Simulation summary

Task: estimate the r2SCAN ΔSCF on r2SCAN+rVV10 geometries result for a surface Co atom (bonded to 9 Co, and to F of the adsorbate; level with the adsorbate-free surface's top heavy atom; one of 7 alike) beside the adsorbed product of the step WF6 → WF5* + F* on bare Co(0001) (coverage 1.19 per nm²) (remark: its lab check passed, but had no case like this; the product may have lower forms; about the mean of a spin-split line).
Answer: binding energy offset of the cobalt 2p3/2 photoemission peak from the substrate's own peak -0.10 eV, ΔBE_initial(Co 2p3/2) vs. substrate peak -0.14 eV and final-state component of the Co 2p3/2 CLS (referenced to the substrate line) 0.04 eV